Task: estimate the PBEsol result for the rock-salt CdSe (110) surface (9.9 Å thick film).
Answer: mean distance to the nearest neighbour 2.726 Å, distance between the film's outermost nuclei 7.978 Å and shortest distance between two atoms 2.683 Å